{"compound": "ordered Ca0.5Ba0.5Hf0.5Zr0.5O3", "space_group": "Pm", "system": "+3% uniaxial strain along [100]", "method": "r2SCAN meta-GGA", "cell length a [Å]": 6.019, "lattice parameter b [Å]": 4.095, "c [Å]": 5.824, "crystallographic density D_x [g/cm3]": 6.285, "mean nearest-neighbor separation [Å]": 2.148, "shortest center-to-vertex distance in the O coordination polyhedron [Å]": 2.008}
{"compound": "TiIrSi4", "space_group": "Amm2", "method": "GGA-PBEsol", "N(E) within ~0.2 eV of E_F [states/eV per atom]": 0.500}
{"compound": "ordered Si0.5Ge0.5", "space_group": "P-6m2", "method": "GFN1-xTB (tight binding)", "modulus of rigidity (Hill average) [GPa]": 37.46, "Young's modulus (Voigt–Reuss–Hill average) [GPa]": 96.82, "C11 [GPa]": 133.7, "C12 [GPa]": 55.54, "C13 [GPa]": 42.08, "C33 [GPa]": 152.1}
{"compound": "PtNi3CuAl3", "space_group": "P4mm", "method": "r2SCAN meta-GGA", "remark": "doubtful: it includes the strain energy of another functional's geometry", "formation energy from the elements [eV per atom]": -0.61}
{"compound": "ZrMoSi2", "space_group": "Pmm2", "system": "on the lattice of TiMoSi2", "method": "r2SCAN meta-GGA", "N(E) within ~0.2 eV of E_F [states/eV per atom]": 0.389, "mean carrier speed at the Fermi energy [10⁵ m/s]": 6.352}
{"compound": "ordered In0.25Ga0.25Al0.5N", "space_group": "P-42m", "system": "+1.6% uniaxial strain along [001], other dimensions held", "method": "HSE06@PBE", "computed electronic band gap [eV]": 2.99}
{"compound": "Pb3SnS4", "space_group": "P4/mmm", "system": "+2.4% biaxial strain in the (110) plane", "method": "LAK", "average volume per atom [Å³/atom]": 28.8}
{"compound": "zinc-blende GaP", "method": "PBE+D3", "formation energy from the elements [eV per atom]": -0.45, "expt.": "formation enthalpy -101 kJ/mol"}
{"compound": "wurtzite MgTe", "method": "GGA-PBEsol", "computed electronic band gap [eV]": 2.39, "expt.": "band gap 3.49 eV (β, wurtzite, direct)"}
{"compound": "VNbCN", "space_group": "R3m", "system": "on the lattice of TaNbCN", "method": "GGA-PBE", "N(E) within ~0.2 eV of E_F [states/eV per atom]": 0.482, "mean carrier speed at the Fermi energy [10⁵ m/s]": 4.044}
{"compound": "SnTiN2Cl2", "space_group": "Pmm2", "method": "SevenNet-0+D3(BJ) (machine-learned potential)", "formation energy from the elements [eV per atom]": -0.99}
{"compound": "NaKNb2O6", "space_group": "R3", "method": "MACE-MPA-0 (machine-learned potential)", "remark": "without LO-TO splitting", "highest-frequency Γ mode without LO–TO splitting [cm-1]": 877}
{"compound": "Ga2InSbAs2", "space_group": "P3m1", "method": "r2SCAN meta-GGA", "remark": "without LO-TO splitting", "highest-frequency Γ mode without LO–TO splitting [cm-1]": 245}
{"compound": "α-Si3N4", "method": "PBE+D3(BJ)", "remark": "doubtful: it includes the strain energy of another functional's geometry", "formation energy from the elements [eV per atom]": -1.31, "expt.": "formation enthalpy -828.9 kJ/mol (α)"}
{"compound": "W2MoO9", "space_group": "P-3m1", "system": "+3.6% biaxial strain in the (0001) plane", "method": "GGA-PBE", "average volume per atom [Å³/atom]": 14.4}
{"compound": "ordered CoGe0.25Si0.75", "space_group": "R3", "method": "GGA-PBE", "remark": "doubtful: it includes the strain energy of another functional's geometry", "formation energy from the elements [eV per atom]": -0.46}
{"compound": "SnPtTe4", "space_group": "P2/m", "system": "+1.2% uniaxial strain along [010]", "method": "GGA-PBEsol", "first-shell Te bond distance (max.) [Å]": 2.992, "average Poisson strain [%]": -0.414}
{"compound": "ordered ZnSe0.25Te0.75", "space_group": "Pm", "method": "MACE-MPA-0+D3(BJ) (machine-learned potential)", "formation energy from the elements [eV per atom]": -0.45}
{"compound": "Ge3S2Se", "space_group": "P-3m1", "method": "MACE-MPA-0 (machine-learned potential)", "lowest ω_opt(Γ) (< 0 if imaginary) [cm-1]": -72.79}
{"compound": "KSnP", "space_group": "P6_3mc", "method": "GGA-PBEsol", "average volume per atom [Å³/atom]": 28.8}
{"compound": "In3GaN4", "space_group": "P3m1", "method": "PET-OMAD-S (machine-learned potential)", "average volume per atom [Å³/atom]": 14.5}
{"compound": "ZrHf2Nb2N5", "space_group": "Imm2", "method": "GGA-PBE", "formation energy from the elements [eV per atom]": -1.45}
{"compound": "CdHgSe2", "space_group": "P3m1", "system": "+1% biaxial strain in the (0001) plane", "method": "GGA-PBE", "computed electronic band gap [eV]": 0.00}
{"compound": "Au4NCl", "space_group": "I-4m2", "system": "at 16 GPa", "method": "PET-OMAD-S (machine-learned potential)", "average volume per atom [Å³/atom]": 15.9}